DFT results

rev-vdW-DF2 gives the band of the bend of OH bonded to Ir and Si (one mode per cell) at the reacting site after the step O-H* + Ir(EtCp)(cod) → O-Ir(cod)* + EtCpH (cod = 1,5-cyclooctadiene) on α-cristobalite SiO<sub>2</sub>(101) surface with 4.9 single silanol groups per nm² (A<sub>cell</sub> = 1.6 nm²) (remark: not checked against measurements; the product may have lower forms) an IR intensity per cell with the field normal to the surface of 70 km/mol.